Calculated properties

Formula & Space group & Case & Method & Magnetic moment of Co [μB] \\
\hline
cubic platinum & Fm-3m & Co impurity on the (111) surface, cobalt adatom in a threefold fcc hollow of the terrace, coverage of one atom per 8.3 Å of step, on unreconstructed vicinal (332) with terraces of width 12.8 Å and close-packed B steps exposing triangular microfacets & LDA on rescaled PBEsol geometries & 2.0 \\